{"compound": "a-SiO2 with an OH site density of 4.1 sites/nm²", "system": "reaction O-H* + SiH3(NiPr2) → O-SiH2(NiPr2)* + H2 (SiH3(NiPr2) = (diisopropylamino)silane), A = 1.45 nm² per cell", "method": "r2SCAN+rVV10", "remark": "this method missed its lab check on barriers; one patch of a glass that a learned potential made; the adsorbed and transition states count from slightly different forms of the surface; the slab has a lower form", "energy barrier with respect to the adsorbed state [eV]": 1.60}